Computed values

Formula & Space group & Case & Functional & Remark & Result \\
\hline
amorphous Ga-Zn-O with Ga:Zn = 1:1 & - & O atom (bonded to 2 Ga and 1 Zn; 3.08 Å from the defect) at an O vacancy (charge 0; the missing O was bonded to 2 Ga and 2 Zn; nearest metals Zn at 1.7 Å, Ga at 1.8 Å, Ga at 1.8 Å, Zn at 2.6 Å and Zn at 3.1 Å) & LAK on r2SCAN geometries & such values missed their lab check; a learned potential made the glass & ¹⁷O quadrupole coupling C_Q (eQV_zz/h) 4.50 MHz \\
solid Co(C8H12P)(C8H12) (C8H12P has SMILES Cc1[p-]c(C)c(C)c1C, C8H12 has SMILES CC1=C(C)C(C)=C1C) & - & molecular crystal, space group P21/c, 4 formula units per primitive cell & rev-vdW-DF2 & - & D$_{calc}$ 1.341 g/cm³; length of the crystallographic unique axis 11.153 angstrom \\
Si & - & complex of a fluorine interstitial and a substitutional gold dopant, charge +1, spin 1/2, about Cs symmetry, nucleus: Si with 3 Si at 2.33 to 2.36 Å and 1 Au at 2.44 Å, 4.18 Å from the atom with the most spin, mean of 2 alike & DD-PBE0 on HSE06 geometries & rough, as it's sensitive to the k-mesh; the isotropic part lacks core polarization & isotropic HFCC of ²⁹Si -18.2 MHz; ²⁹Si dipolar hyperfine coupling T (A∥ = a$_{iso}$ + 2T) -8.46 MHz \\
monoclinic HfO2 & P21/c & F on O's site next to interstitial F, charge +1, spin 1/2, on the O site with 3 Hf at a mean 2.08 Å, about C1 symmetry, nucleus: Hf with 7 O at 2.05 to 2.24 Å, 3.06 Å from the atom with the most spin & HSE & a lower, rearranged state exists; the isotropic part lacks core polarization & smallest-magnitude principal value of the ¹⁷⁷Hf hyperfine tensor -6.15 MHz; ¹⁷⁷Hf A-tensor eigenvalue of intermediate magnitude -6.48 MHz; ¹⁷⁷Hf HFC principal value A$_{ii}$ (greatest in magnitude) -6.89 MHz \\